compound	system	functional	remark	net Ru growth per cycle (300 °C) [atoms/nm²]
thermal ALD of ruthenium on Ru(0001) with RuCl₄ as the precursor, followed by HI and then H₂	doses: 10 Pa for 2 s then 100 Pa for 10 s then 100 Pa for 10 s, with 5 s purges	a mean-field microkinetic model on rev-vdW-DF2 (worse than guessing on published processes)	this model missed its lab check; by-products leave only because the model's crowding weakens their binding; unlimited, CVD-like growth from an endless supply of gas	2.9